Computed values

Calculations on a (0001)-oriented Au₂CuZn₄ surface in No. 166 (6.8 Å film) with r2SCAN+SOC (remark: doubtful) yield an electronic density of states near the Fermi level (within about 0.2 eV) of 0.273 states/eV per atom.
With HSE, we obtain for a (100)-oriented MgPt₅Ag₂ surface in No. 139 (9.8 Å film) an electronic density of states near the Fermi level (within about 0.2 eV) of 0.413 states/eV per atom.